{"formula": "bare Co(0001) slab", "case": "surface Co atom (bonded to 9 Co, and to N of the adsorbate; 0.2 Å above the adsorbate-free surface's top heavy atom) beside intact adsorbed 1,2,4-triazole, surface concentration Γ = 1.19 nm⁻²", "xc": "RPBE ΔSCF on r2SCAN+rVV10 geometries", "remark": "its lab check passed, but had no case like this; about the mean of a spin-split line", "Co 2p3/2 binding energy shift relative to the substrate peak [eV]": -0.08}
{"formula": "bare Al(111) slab", "case": "Co atom (in C6H5CoO; bonded to 6 C, and to 3 Al of the surface) of the adsorbed product of the step CoCp(CO)2 → Co(C5H5)(CO)* + CO*, surface concentration Γ = 0.91 nm⁻²", "xc": "RPBE ΔSCF on r2SCAN+rVV10 geometries", "remark": "not checked against measurements; the product may have lower forms; less sure for a transition metal in a compound", "core-level Co 2p3/2 binding-energy shift (relative to Co bonded to 7 C in gaseous CoCp(CO)2, after adding the adsorbate-free surface's work function) [eV]": -3.20}
{"formula": "bare W(110) slab", "case": "Co atom (in C11H10Co2O5; bonded to 4 C and Co, and to 2 W of the surface) of the adsorbed product of the step CCTBA → CO* + C11H10Co2O5* (CCTBA dissociates at its Co-C bond), surface concentration Γ = 0.88 nm⁻²", "xc": "r2SCAN ΔSCF on r2SCAN+rVV10 geometries", "remark": "not checked against measurements; the product may have lower forms; less sure for a transition metal in a compound", "core-level Co 2p3/2 binding-energy shift (relative to Co bonded to 5 C and Co in gaseous CCTBA, after adding the adsorbate-free surface's work function) [eV]": -3.07, "initial-state part of the Co 2p3/2 shift (relative to Co bonded to 5 C and Co in gaseous CCTBA, after adding the adsorbate-free surface's work function) [eV]": -0.57, "final-state (screening) part of the Co 2p3/2 shift (relative to Co bonded to 5 C and Co in gaseous CCTBA, after adding the adsorbate-free surface's work function) [eV]": -2.50}
{"formula": "bare Ir(111) slab", "case": "Co atom (bonded to 6 C, and to 3 Ir of the surface) of intact adsorbed CoCp2, surface concentration Γ = 0.98 nm⁻²", "xc": "RPBE ΔSCF on r2SCAN+rVV10 geometries", "remark": "not checked against measurements; partly dissociated, with a bond stretched by over 18%; may be in another magnetic state; less sure for a transition metal in a compound", "core-level Co 2p3/2 binding-energy shift (relative to Co bonded to 7 C in gaseous CoCp(CO)2, after adding the adsorbate-free surface's work function) [eV]": -2.71}
{"formula": "bare Ni(111)", "case": "Co atom (in C6H5CoO; bonded to 6 C, and to 2 Ni of the surface) of the adsorbed product of the step CoCp(CO)2 → Co(C5H5)(CO)* + CO*, coverage 1.20 per nm²", "xc": "r2SCAN ΔSCF on r2SCAN+rVV10 geometries", "remark": "not checked against measurements; the product may have lower forms; about the mean of a spin-split line; less sure for a transition metal in a compound", "core-level Co 2p3/2 binding-energy shift (relative to Co bonded to 7 C in gaseous CoCp(CO)2, after adding the adsorbate-free surface's work function) [eV]": -2.94, "initial-state part of the Co 2p3/2 shift (relative to Co bonded to 7 C in gaseous CoCp(CO)2, after adding the adsorbate-free surface's work function) [eV]": 0.26, "final-state (screening) part of the Co 2p3/2 shift (relative to Co bonded to 7 C in gaseous CoCp(CO)2, after adding the adsorbate-free surface's work function) [eV]": -3.20}
{"formula": "bare monoclinic HfO2(-111)", "case": "Co atom (in C11H10Co2O5; bonded to 5 C and Co) of the adsorbed product of the step CCTBA → CO* + C11H10Co2O5* (CCTBA dissociates at its Co-C bond), coverage 0.76 per nm²", "xc": "r2SCAN ΔSCF on r2SCAN+rVV10 geometries", "remark": "not checked against measurements; the product may have lower forms; less sure for a transition metal in a compound", "core-level Co 2p3/2 binding-energy shift (relative to Co bonded to 5 C and Co in gaseous CCTBA) [eV]": -0.68, "initial-state part of the Co 2p3/2 shift (relative to Co bonded to 5 C and Co in gaseous CCTBA) [eV]": 0.30, "final-state (screening) part of the Co 2p3/2 shift (relative to Co bonded to 5 C and Co in gaseous CCTBA) [eV]": -0.98}
{"formula": "Si-terminated bare CoSi2(111) surface (outermost trilayer Si-Co-Si)", "case": "surface Co atom (bonded to 7 Si, and to I of the adsorbate; 0.6 Å below the adsorbate-free surface's top heavy atom) beside reacted TiI4 (split into I3Ti (on Co and Si) and I (on Co and Si)), surface concentration Γ = 0.91 nm⁻²", "xc": "r2SCAN ΔSCF on r2SCAN+rVV10 geometries", "remark": "its lab check passed, but had no case like this; other products may be lower", "Co 2p3/2 binding energy shift relative to the substrate peak [eV]": -0.19, "initial-state contribution to the substrate-referenced cobalt 2p3/2 binding-energy shift [eV]": -0.10, "core-hole screening contribution to the Co 2p3/2 BE shift relative to the substrate signal [eV]": -0.09}